crystal & space group & system & functional & remark & result & expt. \\
\hline
wurtzite gallium phosphide(11-20) slab & No. 186 & 5.7 Å film & SevenNet-0 (machine-learned potential) & - & surface energy per unit area 0.65 J m-2 & GaP (zinc-blende, F-43m): surface energy 1.9 J/m² ((110) face) \\
gamma-silicon nitride & No. 227 & Ga dopant on a Si site (4-fold site), 1 in 12 & SevenNet-0 (machine-learned potential) & - & ΔE_sub 2.44 eV & - \\
CdI2-type hafnium disulfide & - & - & optB88-vdW & doubtful: it includes the strain energy of another functional's geometry & heat of formation -1.81 eV atom⁻¹ & - \\
θ-alumina & - & neutral Al vacancy (6-fold site), 30-atom cell, O-rich & r2SCAN & doubtful: it includes the strain energy of another functional's geometry & formation energy E_f 5.20 eV & - \\